formula & system & method & remark & result \\
\hline
amorphous In-Ga-Zn-O (In:Ga:Zn = 3:2:1) & O atom (bonded to 2 In, 1 Ga and 1 Zn; 2.83 Å from the defect) at interstitial H (charge -1; as a hydroxyl; nearest metals In at 2.6 Å, Zn at 2.6 Å, In at 2.7 Å, Ga at 2.8 Å and Ga at 3.0 Å) & r2SCAN & such values missed their lab check; a learned potential made the glass; it may ionize in a larger cell; metals trap two of the electrons, and in HSE06 such forms are almost never as stable as charge +1 & ¹⁷O quadrupole coupling C_Q (eQV_zz/h) -2.26 MHz; asymmetry ηQ of the quadrupole coupling tensor 0.48 \\
amorphous In-Ga-Zn-O (In:Ga:Zn = 10:1:1) & O atom (bonded to 2 In and 1 Zn; 3.79 Å from the defect) at interstitial H (charge +1; as a hydroxyl; nearest metals In at 2.6 Å, Ga at 2.7 Å, In at 2.7 Å, In at 3.3 Å and In at 3.4 Å) & HSE06 on r2SCAN geometries & such values missed their lab check; a learned potential made the glass; includes a lasting rearrangement of the glass & ¹⁷O quadrupole coupling C_Q (eQV_zz/h) 4.89 MHz \\
amorphous In-Ga-Zn-O (In:Ga:Zn = 4:1:1) & O atom (bonded to 2 In, 1 Ga and 1 Zn; 3.18 Å from the defect) at interstitial H (charge -1; as a hydroxyl; nearest metals In at 2.6 Å, In at 2.6 Å, In at 2.7 Å, Ga at 3.1 Å and In at 3.1 Å) & HSE06 on r2SCAN geometries & such values missed their lab check; a learned potential made the glass; metals trap two of the electrons, and in HSE06 such forms are almost never as stable as charge +1; includes a lasting rearrangement of the glass; the sign means little, as η is near 1 & ¹⁷O quadrupole coupling C_Q (eQV_zz/h) 2.28 MHz \\
amorphous In-Ga-Zn oxide (In:Ga:Zn = 2:1:3) & O atom (bonded to 4 Zn; 2.67 Å from the defect) at interstitial H (charge -1; as H on metal; nearest metals Zn at 1.7 Å, Zn at 1.8 Å, Zn at 1.9 Å, Ga at 3.5 Å and In at 3.5 Å) & HSE06 on r2SCAN geometries & such values missed their lab check; a learned potential made the glass; usually not the lowest form at this charge; includes a lasting rearrangement of the glass; the sign means little, as η is near 1 & ¹⁷O quadrupole coupling C_Q (eQV_zz/h) 2.14 MHz \\
amorphous Ga-Zn oxide (Ga:Zn = 5:1) & O atom (bonded to 3 Ga; 2.72 Å from the defect) at an O vacancy holding one H (charge +1; as H on metal; the missing O was bonded to 2 Ga and 1 Zn; nearest metals Ga at 1.6 Å, Zn at 2.3 Å, Ga at 2.8 Å, Ga at 2.8 Å and Ga at 3.2 Å) & HSE06 on r2SCAN geometries & such values missed their lab check; a learned potential made the glass & ¹⁷O quadrupole coupling C_Q (eQV_zz/h) 6.49 MHz \\
amorphous In-Zn oxide (In:Zn = 2:1) & O atom (bonded to 3 In and 1 Zn; 3.73 Å from the defect) at interstitial H (charge -1; as a hydroxyl; nearest metals In at 2.5 Å, Zn at 2.5 Å, In at 2.6 Å, In at 2.7 Å and In at 3.0 Å) & HSE06 on r2SCAN geometries & such values missed their lab check; a learned potential made the glass; it may ionize in a larger cell; metals trap two of the electrons, and in HSE06 such forms are almost never as stable as charge +1 & ¹⁷O quadrupole coupling C_Q (eQV_zz/h) 2.41 MHz \\
In-Zn-O in the amorphous phase (In:Zn at. ratio 5:1) & O atom (bonded to 4 In; 3.23 Å from the defect) at an O vacancy (charge +2; the missing O was bonded to 2 In and 1 Zn; nearest metals Zn at 2.3 Å, In at 2.3 Å, In at 2.5 Å, Zn at 3.0 Å and Zn at 3.1 Å) & HSE06 on r2SCAN geometries & such values missed their lab check; a learned potential made the glass & ¹⁷O quadrupole coupling C_Q (eQV_zz/h) -2.52 MHz \\
amorphous In-Ga-Zn-O (In:Ga:Zn = 2:1:2) & O atom (bonded to 1 In, 2 Ga and 1 Zn at 1.88 to 2.27 Å), melt-quench model no. 7, without defects & r2SCAN with semicore states & such values missed their lab check; a learned potential made the glass; the sign means little, as η is near 1 & ¹⁷O quadrupole coupling C_Q (eQV_zz/h) 1.95 MHz \\
amorphous In-Ga-Zn-O (In:Ga:Zn = 1:1:2) & O atom (neighbours Ga at 1.86 Å (which has 4 O), In at 2.09 Å (5 O), In at 2.19 Å (6 O); 2.49 Å from the defect) at interstitial H (charge -1; as H on metal; nearest metals Zn at 1.6 Å, In at 1.9 Å, Ga at 2.5 Å, Ga at 3.0 Å and Ga at 3.4 Å) & LAK on r2SCAN geometries & such values missed their lab check; a learned potential made the glass; usually not the lowest form at this charge; includes a lasting rearrangement of the glass & ¹⁷O quadrupole coupling C_Q (eQV_zz/h) 4.79 MHz; asymmetry ηQ of the quadrupole coupling tensor 0.36 \\
amorphous In-Ga-Zn-O (In:Ga:Zn = 1:1:4) & O atom (bonded to 1 Ga and 3 Zn at 1.87 to 2.10 Å), melt-quench model no. 5, without defects & LAK on r2SCAN geometries & such values missed their lab check; a learned potential made the glass; the sign means little, as η is near 1 & ¹⁷O quadrupole coupling C_Q (eQV_zz/h) -1.74 MHz \\
amorphous In-Ga-Zn-O (In:Ga:Zn = 2:3:1) & O atom (bonded to 2 In and 1 Ga at 1.91 to 2.05 Å), melt-quench model no. 4, without defects & LAK on r2SCAN geometries & such values missed their lab check; a learned potential made the glass & ¹⁷O quadrupole coupling C_Q (eQV_zz/h) 5.08 MHz \\
amorphous In2O3 (a-In2O3) & O atom (bonded to 4 In at 2.08 to 2.29 Å) (the lower in coupling of 2 such), melt-quench model no. 6, without defects & LAK on r2SCAN geometries & such values missed their lab check; a learned potential made the glass & ¹⁷O quadrupole coupling C_Q (eQV_zz/h) -2.10 MHz \\
amorphous In-Zn oxide (In:Zn = 1:1) & O atom (bonded to 1 In and 3 Zn; 2.98 Å from the defect) at an O vacancy (charge +2; the missing O was bonded to 4 In; nearest metals In at 2.2 Å, In at 2.3 Å, In at 2.4 Å, In at 2.8 Å and Zn at 3.2 Å) & r2SCAN & such values missed their lab check; a learned potential made the glass & ¹⁷O quadrupole coupling C_Q (eQV_zz/h) -0.98 MHz; asymmetry ηQ of the quadrupole coupling tensor 0.61 \\
amorphous Ga-Zn oxide (Ga:Zn = 2:1) & O atom (bonded to 3 Ga at 1.86 to 1.93 Å), defect-free, quenched sample 4 & LAK on r2SCAN geometries & such values missed their lab check; a learned potential made the glass & ¹⁷O quadrupole coupling C_Q (eQV_zz/h) 5.50 MHz \\
amorphous Ga2O3 (a-Ga2O3) & O atom (bonded to 4 Ga at 1.88 to 2.25 Å), melt-quench model no. 6, without defects & LAK on r2SCAN geometries & such values missed their lab check; a learned potential made the glass & ¹⁷O quadrupole coupling C_Q (eQV_zz/h) 3.29 MHz \\
amorphous In-Ga oxide (In:Ga = 2:1) & O atom (bonded to 2 In and 1 Ga; 3.05 Å from the defect) at interstitial H (charge +1; as a hydroxyl; nearest metals In at 2.5 Å, Ga at 2.6 Å, In at 2.6 Å, Ga at 2.8 Å and In at 2.8 Å) & r2SCAN & such values missed their lab check; a learned potential made the glass & ¹⁷O quadrupole coupling C_Q (eQV_zz/h) 4.79 MHz; asymmetry ηQ of the quadrupole coupling tensor 0.50 \\